| crystal | space group | system | theory | remark | result |
|---|---|---|---|---|---|
| rutile TiO2 | P42/mnm | Ni on Ti's site, charge +2, spin 1, about Cs symmetry, nucleus: Ti with 6 O at 1.81 to 2.20 Å, 2.2 Å from the atom with the most spin | PBEsol on HSE06 geometries | hardly checked against measurements for such a metal; a lower, rearranged state exists; the ground state is unsure; not a gapped ground state in this method | isotropic hyperfine parameter a for ⁴⁷Ti 1.90 MHz; dipolar hyperfine constant T for ⁴⁷Ti (A∥ = a_iso + 2T) -0.04 MHz |
| wurtzite AlN | P63mc | Ti on Al's site next to interstitial H, charge -2, spin 1, about Cs symmetry, nucleus: Ti with 1 H at 1.76 Å and 4 N at 2.11 to 2.19 Å, part of the defect and with the most spin | DFT-HSE06 | transition-metal guests' couplings missed their lab check; much of the isotropic part may be the PAW potential's error; the orbital term is left out, and may be large | isotropic hyperfine parameter a for ⁴⁷Ti 30.8 MHz |